Calculated properties

We ran TASK on interstitial hydrogen near the interface between SiO$_{2}$ and Si(111) (site in a-SiO$_{2}$ at 0.8 Å from interface no. 2, bound to 1 O in the +1 state and to 1 Si in the -1 state) (remark: one site in one model; the same calculation in HSE06 missed its lab check) and found that its thermodynamic transition level ε(+1/-1) relative to the Si valence band maximum is 0.31 eV.